DFT results

niobium nitride NbN (P-6m2, hexagonal), Zn diffusion by exchange with a vacancy, substitutional on the Nb site, paired with V_Nb by r2SCAN meta-GGA (remark: not checked against measurements) -> impurity–vacancy binding energy (positive if attractive) 0.63 eV
Au-Al compound AuAl2 (Fm-3m, cubic), Nb diffusion by exchange with a vacancy, substitutional on the Al site, paired with V_Al by optB86b-vdW on r2SCAN geometries (remark: not checked against measurements) -> impurity–vacancy binding energy (positive if attractive) 0.54 eV
Ir-Al compound IrAl (Pm-3m, cubic), Li diffusion by exchange with a vacancy, substitutional on the Ir site, paired with V_Ir by PBEsol on r2SCAN geometries (remark: not checked against measurements; may not be converged with the cell's size) -> impurity–vacancy binding energy (positive if attractive) -0.11 eV
Ru-Ti compound RuTi (Pm-3m, cubic), Ge diffusion by exchange with a vacancy, substitutional on the Ti site, paired with V_Ti by optB86b-vdW on r2SCAN geometries (remark: not checked against measurements) -> impurity–vacancy binding energy (positive if attractive) -0.01 eV
nickel silicide Ni3Si (Pm-3m, cubic), Ag diffusion by exchange with a vacancy, substitutional on the Ni site, paired with V_Ni by PBEsol on r2SCAN geometries (remark: not checked against measurements) -> impurity–vacancy binding energy (positive if attractive) 0.34 eV
Ti2AlC (P63/mmc), Li migration by the vacancy mechanism, on Al's site, paired with a vacancy of Al by optB86b-vdW on r2SCAN geometries (remark: not checked against measurements; a structure wasn't relaxed in its final electronic state) -> impurity–vacancy binding energy (positive if attractive) -0.01 eV
vanadium nitride VN (P-6m2, hexagonal), Ga diffusion by exchange with a vacancy, on the V sublattice, in a pair with one V vacancy by PBEsol on r2SCAN geometries (remark: not checked against measurements; a structure wasn't relaxed in its final electronic state) -> impurity–vacancy binding energy (positive if attractive) 0.53 eV
iridium oxide IrO2 (P4_2/mnm, tetragonal), Sn diffusion by exchange with a vacancy, substitutional on the Ir site, paired with V_Ir by r2SCAN meta-GGA (remark: not checked against measurements; a structure wasn't relaxed in its final electronic state) -> impurity–vacancy binding energy (positive if attractive) 0.03 eV